First-principles data

* β-Si3N4(0001) with 6.0 Cl and 6.0 NH per nm², etch step (*N)2SiCl2 + HF(g) → (*N)SiCl2F + *NH (HF breaking the Si-N back bond; once the site has reacted with 1 HCl; the site also has a dative bond to *NH2), 1.50 nm² cell: RPBE//r²SCAN+rVV10 (remark: r2SCAN+rVV10 missed its lab check on barriers; a barrierless path may exist; includes the relief of any strain from the step before; other bonds change too) backward activation energy Ea,b 3.01 eV
* amorphous SiO2 with 4.1 OH per nm², etch step (*O)3SiF + HCl(g) + NH3(g) → (*O)2SiClF + *OH + NH3(g) (HCl breaking the Si-O back bond, with NH3 as the proton's relay), at the Si that starts bonded to F at 1.58, O at 1.60, O at 1.61 and O at 1.63 Å, whose 1.63 Å bond breaks, 1.45 nm² cell: rev-vdW-DF2//r²SCAN+rVV10 (remark: r2SCAN+rVV10 missed its lab check on barriers; a higher saddle may lie on the way; one patch of a glass that a learned potential made; one site of one small amorphous model; the reference surface relaxed to a lower form; the saddle covers only a later part of the step; the saddle covers only part of the step; the surface is metastable, as it has a lower form) E(TS) − E(adsorbed products) 1.40 eV